Q: What does r2SCAN meta-GGA give for the (01-12) surface of BaNi4O8 in R-3m (ending in O over O and 2 Ni, from the bulk band edges)?
A: The ionization potential is 6.2 eV.